Simulation summary

DFT-PBEsol gives P substituting for S in YAgSSe (R-3m) (1 in 8) (remark: doubtful: the moment doesn't fit the electron count, so bands are partly filled on this k-mesh) a calculated max. energy gap near EF of 0.740 eV and a calculated HOMO-LUMO energy gap ΔEHL of 0.000 eV. PET-MAD-S 1.6 (machine-learned potential) gives Sb substituting for W in W2C (P-31m) (1 in 18) a substitutional energy of 4.43 eV.